DFT results

Task: estimate the r2SCAN meta-GGA result for NpNa3O4 (No. 69).
Answer: vibrational contribution to the free energy at 50 K 51 meV atom⁻¹, vibrational contribution to the free energy at 100 K 49 meV atom⁻¹, vibrational contribution to the free energy at 200 K 38 meV atom⁻¹, vibrational contribution to the free energy at 298 K 18 meV atom⁻¹, vibrational contribution to the free energy at 600 K -84 meV atom⁻¹ and vibrational contribution to the free energy at 1000 K -275 meV atom⁻¹

Q: What does r2SCAN+rVV10 give for PrRbSe2 (No. 166)?
A: The vibrational contribution to the free energy at 50 K is 19 meV atom⁻¹, the vibrational contribution to the free energy at 100 K is 13 meV atom⁻¹, the vibrational contribution to the free energy at 200 K is -15 meV atom⁻¹, the vibrational contribution to the free energy at 298 K is -54 meV atom⁻¹, the vibrational contribution to the free energy at 600 K is -219 meV atom⁻¹ and the vibrational contribution to the free energy at 1000 K is -498 meV atom⁻¹.

Task: estimate the r2SCAN+U+rVV10 result for Mn2CoO6 (No. 12).
Answer: vibrational contribution to the free energy at 50 K 83 meV atom⁻¹, vibrational contribution to the free energy at 100 K 82 meV atom⁻¹, vibrational contribution to the free energy at 200 K 77 meV atom⁻¹, vibrational contribution to the free energy at 298 K 67 meV atom⁻¹, vibrational contribution to the free energy at 600 K 2 meV atom⁻¹ and vibrational contribution to the free energy at 1000 K -137 meV atom⁻¹

Task: estimate the r2SCAN+rVV10 result for Cd4SeS3 (No. 160).
Answer: vibrational contribution to the free energy at 50 K 29 meV atom⁻¹, vibrational contribution to the free energy at 100 K 23 meV atom⁻¹, vibrational contribution to the free energy at 200 K -1 meV atom⁻¹, vibrational contribution to the free energy at 298 K -35 meV atom⁻¹, vibrational contribution to the free energy at 600 K -184 meV atom⁻¹ and vibrational contribution to the free energy at 1000 K -440 meV atom⁻¹

Q: What does r2SCAN meta-GGA give for γ′-PtFe3N?
A: The vibrational contribution to the free energy at 50 K is 45 meV atom⁻¹, the vibrational contribution to the free energy at 100 K is 42 meV atom⁻¹, the vibrational contribution to the free energy at 200 K is 25 meV atom⁻¹, the vibrational contribution to the free energy at 298 K is -1 meV atom⁻¹, the vibrational contribution to the free energy at 600 K is -120 meV atom⁻¹ and the vibrational contribution to the free energy at 1000 K is -336 meV atom⁻¹.

Task: estimate the r2SCAN+U result for SnNiF6 (No. 148).
Answer: vibrational contribution to the free energy at 50 K 54 meV atom⁻¹, vibrational contribution to the free energy at 100 K 52 meV atom⁻¹, vibrational contribution to the free energy at 200 K 41 meV atom⁻¹, vibrational contribution to the free energy at 298 K 21 meV atom⁻¹, vibrational contribution to the free energy at 600 K -79 meV atom⁻¹ and vibrational contribution to the free energy at 1000 K -268 meV atom⁻¹

Task: estimate the r2SCAN meta-GGA result for Cd2P3Cl (No. 15).
Answer: vibrational contribution to the free energy at 50 K 38 meV atom⁻¹, vibrational contribution to the free energy at 100 K 33 meV atom⁻¹, vibrational contribution to the free energy at 200 K 13 meV atom⁻¹, vibrational contribution to the free energy at 298 K -16 meV atom⁻¹, vibrational contribution to the free energy at 600 K -148 meV atom⁻¹ and vibrational contribution to the free energy at 1000 K -382 meV atom⁻¹

Q: What does r2SCAN meta-GGA give for HfBiCa2O6 (No. 146)?
A: The vibrational contribution to the free energy at 50 K is 54 meV atom⁻¹, the vibrational contribution to the free energy at 100 K is 52 meV atom⁻¹, the vibrational contribution to the free energy at 200 K is 41 meV atom⁻¹, the vibrational contribution to the free energy at 298 K is 22 meV atom⁻¹, the vibrational contribution to the free energy at 600 K is -75 meV atom⁻¹ and the vibrational contribution to the free energy at 1000 K is -262 meV atom⁻¹.

Q: What does r2SCAN meta-GGA give for HfOS (No. 198)?
A: The vibrational contribution to the free energy at 50 K is 55 meV atom⁻¹, the vibrational contribution to the free energy at 100 K is 53 meV atom⁻¹, the vibrational contribution to the free energy at 200 K is 41 meV atom⁻¹, the vibrational contribution to the free energy at 298 K is 22 meV atom⁻¹, the vibrational contribution to the free energy at 600 K is -77 meV atom⁻¹ and the vibrational contribution to the free energy at 1000 K is -265 meV atom⁻¹.

Task: estimate the r2SCAN meta-GGA result for Zr5AgSb3 (P63/mcm).
Answer: vibrational contribution to the free energy at 50 K 26 meV atom⁻¹, vibrational contribution to the free energy at 100 K 22 meV atom⁻¹, vibrational contribution to the free energy at 200 K 1 meV atom⁻¹, vibrational contribution to the free energy at 298 K -31 meV atom⁻¹, vibrational contribution to the free energy at 600 K -174 meV atom⁻¹ and vibrational contribution to the free energy at 1000 K -423 meV atom⁻¹

Q: What does r2SCAN meta-GGA give for ScMnGe (P-62m)?
A: The vibrational contribution to the free energy at 50 K is 34 meV atom⁻¹, the vibrational contribution to the free energy at 100 K is 31 meV atom⁻¹, the vibrational contribution to the free energy at 200 K is 15 meV atom⁻¹, the vibrational contribution to the free energy at 298 K is -12 meV atom⁻¹, the vibrational contribution to the free energy at 600 K is -136 meV atom⁻¹ and the vibrational contribution to the free energy at 1000 K is -360 meV atom⁻¹.

Q: What does r2SCAN meta-GGA give for Zn2AlCr3Se8 (R-3m)?
A: The vibrational contribution to the free energy at 50 K is 33 meV atom⁻¹, the vibrational contribution to the free energy at 100 K is 30 meV atom⁻¹, the vibrational contribution to the free energy at 200 K is 13 meV atom⁻¹, the vibrational contribution to the free energy at 298 K is -15 meV atom⁻¹, the vibrational contribution to the free energy at 600 K is -142 meV atom⁻¹ and the vibrational contribution to the free energy at 1000 K is -371 meV atom⁻¹.

Q: What does r2SCAN+U give for PdCoZnO4 (No. 74)?
A: The vibrational contribution to the free energy at 50 K is 66 meV atom⁻¹, the vibrational contribution to the free energy at 100 K is 65 meV atom⁻¹, the vibrational contribution to the free energy at 200 K is 57 meV atom⁻¹, the vibrational contribution to the free energy at 298 K is 42 meV atom⁻¹, the vibrational contribution to the free energy at 600 K is -41 meV atom⁻¹ and the vibrational contribution to the free energy at 1000 K is -207 meV atom⁻¹.

Q: What does r2SCAN meta-GGA give for MgH2Se2O8 (No. 14)?
A: The vibrational contribution to the free energy at 50 K is 112 meV atom⁻¹, the vibrational contribution to the free energy at 100 K is 110 meV atom⁻¹, the vibrational contribution to the free energy at 200 K is 101 meV atom⁻¹, the vibrational contribution to the free energy at 298 K is 86 meV atom⁻¹, the vibrational contribution to the free energy at 600 K is 10 meV atom⁻¹ and the vibrational contribution to the free energy at 1000 K is -141 meV atom⁻¹.

Q: What does r2SCAN meta-GGA give for Ni (Fm-3m)?
A: The vibrational contribution to the free energy at 50 K is 39 meV atom⁻¹, the vibrational contribution to the free energy at 100 K is 38 meV atom⁻¹, the vibrational contribution to the free energy at 200 K is 25 meV atom⁻¹, the vibrational contribution to the free energy at 298 K is 2 meV atom⁻¹, the vibrational contribution to the free energy at 600 K is -109 meV atom⁻¹ and the vibrational contribution to the free energy at 1000 K is -316 meV atom⁻¹.

Q: What does r2SCAN meta-GGA give for Al3Ta3C (No. 227)?
A: The vibrational contribution to the free energy at 50 K is 52 meV atom⁻¹, the vibrational contribution to the free energy at 100 K is 50 meV atom⁻¹, the vibrational contribution to the free energy at 200 K is 37 meV atom⁻¹, the vibrational contribution to the free energy at 298 K is 16 meV atom⁻¹, the vibrational contribution to the free energy at 600 K is -88 meV atom⁻¹ and the vibrational contribution to the free energy at 1000 K is -282 meV atom⁻¹.